DFT results

LAK on r2SCAN geometries gives a Ga atom (with a share of the trapped electrons; neighbours O at 1.84, 1.91 and 2.00 Å; nearest metal Ga at 2.52 Å; 1.21 Å from the defect) at an O vacancy (charge 0; the missing O was bonded to 2 Ga and 1 Zn; nearest metals Ga at 1.2 Å, Ga at 1.6 Å, Zn at 2.5 Å, Ga at 3.1 Å and Ga at 3.3 Å) in amorphous Ga-Zn oxide (Ga:Zn = 5:1) (remark: such values missed their lab check; a learned potential made the glass; the sign means little, as η is near 1) a gallium-71 quadrupolar coupling C_Q of 25.8 MHz and an EFG tensor asymmetry of 0.94.
r2SCAN gives a Ga atom (bonded to 4 O; 2.31 Å from the defect) at an O vacancy with one H 2.1 Å away (charge -1; as H on metal; the missing O was bonded to 3 Ga; the metals nearest to the vacant site are Ga at 1.4 Å, Ga at 1.6 Å, Ga at 2.2 Å, Ga at 3.2 Å and Ga at 3.6 Å) in amorphous Ga2O3 (a-Ga2O3) (remark: such values missed their lab check; a learned potential made the glass; metals trap two of the electrons) a gallium-71 quadrupolar coupling C_Q of -17.4 MHz and an EFG tensor asymmetry of 0.74.
LAK on r2SCAN geometries predicts that a Ga atom (bonded to 4 O; 2.51 Å from the defect) at interstitial H (charge +1; as a hydroxyl; nearest metals Zn at 2.4 Å, Ga at 2.5 Å, Ga at 2.8 Å, Ga at 2.8 Å and Ga at 2.9 Å) in amorphous Ga-Zn mixed oxide with a molar Ga-to-Zn ratio of 2:1 (remark: such values missed their lab check; a learned potential made the glass; includes a lasting rearrangement of the glass) has a gallium-71 quadrupolar coupling C_Q of -14.0 MHz.
r2SCAN predicts that a Ga atom (bonded to 4 O at 1.81 to 1.89 Å) (the lower in coupling of 2 such) in amorphous In-Ga-Zn-O (In:Ga:Zn = 1:4:1) (defect-free, quenched sample 8) (remark: such values missed their lab check; a learned potential made the glass) has a gallium-71 quadrupolar coupling C_Q of -22.5 MHz and an EFG tensor asymmetry of 0.24.
HSE06 on r2SCAN geometries gives a Ga atom (bonded to 4 O; 3.06 Å from the defect) at interstitial H (charge -1; as a hydroxyl; nearest metals Ga at 2.6 Å, In at 2.7 Å, In at 2.9 Å, In at 2.9 Å and Ga at 2.9 Å) in amorphous In-Ga mixed oxide with a molar In-to-Ga ratio of 1:1 (remark: such values missed their lab check; a learned potential made the glass; metals trap two of the electrons, and in HSE06 such forms are almost never as stable as charge +1) a gallium-71 quadrupolar coupling C_Q of -32.8 MHz.
HSE06 on r2SCAN geometries gives a Ga atom (bonded to 4 O; 2.62 Å from the defect) at interstitial H (charge -1; as H on metal; nearest metals In at 1.8 Å, Ga at 1.9 Å, Ga at 2.6 Å, In at 2.7 Å and Ga at 3.2 Å) in amorphous In-Ga mixed oxide with a molar In-to-Ga ratio of 1:2 (remark: such values missed their lab check; a learned potential made the glass; usually not the lowest form at this charge) a gallium-71 quadrupolar coupling C_Q of 22.3 MHz.
r2SCAN gives a Ga atom (bonded to 4 O; 3.79 Å from the defect) at an O vacancy (charge +2; the missing O was bonded to 3 Ga; nearest metals Ga at 1.8 Å, Ga at 1.9 Å, Ga at 3.3 Å, Ga at 3.5 Å and Ga at 3.6 Å) in amorphous In-Ga mixed oxide with a molar In-to-Ga ratio of 1:5 (remark: such values missed their lab check; a learned potential made the glass; includes a lasting rearrangement of the glass) a gallium-71 quadrupolar coupling C_Q of 24.0 MHz and an EFG tensor asymmetry of 0.70.